| Formula | Symmetry | Case | Functional | Result |
|---|---|---|---|---|
| AgCuAs2S2 | Pmn21 | neutral Cu on the Ag site (Cu_Ag), 24-atom cell | PBE | mean radial shift ⟨Δr⟩ of the defect's first neighbours (negative if inward) -0.182 Å; maximum atomic displacement in the host lattice 0.269 Å |
| CaCl2-type TiO2 | Pnnm | substitutional Bi impurity at the Ti site (Bi_Ti), under -1.2% of biaxial strain in the (100) plane, 1 in 8 | PBEsol | a 4.539 Å; cell parameter along the b axis 4.829 Å; length of lattice vector c 2.907 Å; doped-site bond distance d_avg, averaged over the 6 nearest neighbours 2.152 Å; relative variation of the volume per atom 3.528 % |
| HfNb2CN2 | Immm | (001) slab, 18.8 Å film | PET-OMat-S (machine-learned potential) | specific surface energy 1.80 J/m² |
| ordered W0.5Mo0.5N | Imm2 | (100) slab, 4.3 Å film | r2SCAN | D(E) averaged from about 0.2 eV below to about 0.2 eV above EF 0.657 states/eV per atom |